Computed values

| Formula | Space group | Method | Remark | Result |
|---|---|---|---|---|
| AlGa₃C₂O₂ | Fmm2 | SCAN+rVV10 | doubtful | direction-averaged hole mass m_h (harmonic mean) 0.521 m_0 |
| NiCuSn₂ | P3̄m1 | HSE06 | - | average volume per atom 18 Å³/atom |